Calculated properties

MgTeO3 (Pnma), free holes by HSE06 + SOC -> peak thermoelectric power factor per relaxation time at 300 K 13 ×10¹⁰ W/(m K² s), peak thermoelectric power factor per relaxation time at 600 K 28 ×10¹⁰ W/(m K² s), peak thermoelectric power factor per relaxation time at 900 K 37 ×10¹⁰ W/(m K² s)
ordered Cd0.75Zn0.25O (P-43m) by r2SCAN + SOC (remark: The undoped crystal's own electrons and holes change the coefficient by 10 μV/K or more up to 10¹⁹ per cm³ at 300 K, up to 10²⁰ at 600 K and up to 10²⁰ at 900 K, and the second set's often at heavier doping and lower temperature too. Those values, of which some even have their sign reversed, hang on the gap, and on giving electrons and holes the same relaxation time. r2SCAN usually makes a gap too narrow. HSE06 gives these bands a gap of 1.21 eV) -> equilibrium electron-hole pair density of the undoped crystal at 300 K 2.1e+17 per cm³, equilibrium electron-hole pair density of the undoped crystal at 600 K 3.6e+18 per cm³, equilibrium electron-hole pair density of the undoped crystal at 900 K 1.3e+19 per cm³